We ran MACE-MPA-0 (machine-learned potential) on Cl substituting for S (site 1 of 2) in HgZn5S4Te2 (R3) (1 in 8) and found that its substitutional energy is -0.21 eV. When substitutional Te on the Se site (Te$_\text{Se}$) in CdAg$_2$SiS$_2$Se$_2$ (C2) (1/8 substitution) is calculated with mBEEF (remark: doubtful: it includes the strain energy of another functional's geometry), the substitutional energy is 0.45 eV. We ran GGA-PBEsol on a neutral missing Ge atom (v$_\text{Ge}$) (next to 2 Ge and 2 Sn) in SnGe (Cm) (supercell of 36 atoms) and found that its mean density of states in a window of roughly ±0.4 eV centred on E$_F$ is 0.247 states/eV per atom. When an In$_2$Cd$_2$O$_5$(11$\bar{2}$0) slab (R3m) (5.3 Å slab) is calculated with DFT-LDA (remark: doubtful: it includes the strain energy of another functional's geometry), the surface energy γ is 1.12 J/m^2. We ran HSE06 hybrid DFT on substitutional Mg on the Tl site (Mg$_\text{Tl}$) in RhTlFr$_2$F$_6$ (Fm$\bar{3}$m) (1/4 substitution) and found that its total spin magnetic moment of the cell is 1 μ_B and its largest local spin magnetic moment μ$_{spin}$ is 0.310 μ_B. When a neutral missing Cu atom (v$_\text{Cu}$) in CuYbSb (P6$_3$/mmc) (supercell of 24 atoms) is calculated with GGA-PBEsol (remark: doubtful), the mean density of states in a window of roughly ±0.4 eV centred on E$_F$ is 5.094 states/eV per atom. We ran r2SCAN meta-GGA on an InPd$_2$Sr(10$\bar{1}$0) slab (P6$_3$/mmc) (11.9 Å slab) and found that its workfunction is 3.37 eV. When a neutral Br self-interstitial (Br$_\text{i}$) in NbCs$_2$Br$_2$I$_4$ (I4/mmm) (supercell of 36 atoms) is calculated with r2SCAN+SOC, the mean density of states in a window of roughly ±0.4 eV centred on E$_F$ is 0.657 states/eV per atom. When a neutral Au-on-Cu antisite defect (Au$_\text{Cu}$) in Sn$_3$CuAu (P$\bar{1}$) (supercell of 30 atoms) is calculated with GGA-PBEsol, the mean density of states in a window of roughly ±0.4 eV centred on E$_F$ is 0.425 states/eV per atom. When a neutral Ba-on-Cu antisite in Ba3Cu3Si2 (R-3m) (32-atom cell, from the pure elements) is calculated with vdW-DF-cx (remark: doubtful: it includes the strain energy of another functional's geometry), the defect formation enthalpy ΔH$_f$ is 1.55 eV. We ran GGA-PBEsol on neutral interstitial O (O$_\text{i}$) in AlNb$_2$HfC$_2$ (P6$_3$/mmc) (supercell of 48 atoms) and found that its mean density of states in a window of roughly ±0.4 eV centred on E$_F$ is 0.308 states/eV per atom. We ran r2SCAN+D3(BJ)-ATM on an isolated sheet of InGeS$_3$ (P$\bar{3}$1m) (4-layer) and found that its valence band maximum below the vacuum level is 6.42 eV.